First-principles data

With r2SCAN+U, we obtain for YBiFe2O6 (R3) a root mean square atomic displacement (Y, ∥ c, 298 K) of 0.085 Å, an Y RMS displacement ⊥ c at 298 K of 0.073 Å, a root mean square atomic displacement (Bi, ∥ c, 298 K) of 0.075 Å, a Bi RMS displacement ⊥ c at 298 K of 0.078 Å, a root mean square atomic displacement (Fe, ∥ c, 298 K) of 0.073 Å and a Fe RMS displacement ⊥ c at 298 K of 0.067 Å.

Calculations on Rb₃SnF₇ (Cm) with r2SCAN yield an atomic volume of 19.1 A^3/atom.

Calculations on hole transport in Au₄SnP₁₀ (R3m) with r2SCAN + spin-orbit coupling (remark: The undoped crystal's own electrons and holes change the coefficient by 10 μV/K or more up to 10²⁰ per cm³ at 300 K, up to 10²⁰ at 600 K and up to 10²¹ at 900 K, and the second set's often at heavier doping and lower temperature too. Those values, of which some even have their sign reversed, hang on the overlap, and on giving electrons and holes the same relaxation time. r2SCAN can close a real gap. HSE06 gives these bands no gap) yield a thermoelectric power (TEP) at 900 K with doping of 1e+18 per cubic centimetre of -18 uV/K, a thermoelectric power (TEP) at 900 K with doping of 1e+19 per cubic centimetre of -16 uV/K, a thermoelectric power (TEP) at 900 K with doping of 1e+20 per cubic centimetre of 1 uV/K and a thermoelectric power (TEP) at 900 K with doping of 1e+21 per cubic centimetre of 62 uV/K.

With r2SCAN, we obtain for TiRuSi (Pnma) an average phonon frequency ⟨ω⟩ of 247 1/cm, a Debye temperature Θ_D based on the mean phonon frequency ⟨ω⟩ of 475 K, a maximum phonon gap width Δω_max of 52 1/cm, a zero-point energy correction of 46.0 meV per atom and a c_v at 298 K of 0.370 J/g·K.

Calculations on hole transport in ordered Ga₀.₇₅Al₀.₂₅N (Cm) with HSE06 + spin-orbit coupling yield a thermoelectric power (TEP) at 900 K with doping of 1e+18 per cubic centimetre of 780 uV/K, a thermoelectric power (TEP) at 900 K with doping of 1e+19 per cubic centimetre of 582 uV/K, a thermoelectric power (TEP) at 900 K with doping of 1e+20 per cubic centimetre of 384 uV/K and a thermoelectric power (TEP) at 900 K with doping of 1e+21 per cubic centimetre of 195 uV/K.

Calculations on Ca3V2Si3O12 (P-1) with r2SCAN+U yield a mean Ca on-site force constant of 147 N/m, a mean V on-site force constant of 333 N/m, a mean Si on-site force constant of 673 N/m and a mean O on-site force constant of 277 N/m.

With HSE06 + spin-orbit coupling, we obtain for hole transport in CaGe₃S₄ (Cmcm) a thermoelectric power (TEP) at 900 K with doping of 1e+18 per cubic centimetre of 462 uV/K, a thermoelectric power (TEP) at 900 K with doping of 1e+19 per cubic centimetre of 270 uV/K and a thermoelectric power (TEP) at 900 K with doping of 1e+20 per cubic centimetre of 118 uV/K.

With r2SCAN + spin-orbit coupling, we obtain for electrons in NaLiSe (Pnma) a thermoelectric power (TEP) at 300 K with doping of 1e+18 per cubic centimetre of -322 uV/K, a thermoelectric power (TEP) at 300 K with doping of 1e+19 per cubic centimetre of -142 uV/K and a thermoelectric power (TEP) at 300 K with doping of 1e+20 per cubic centimetre of -38 uV/K.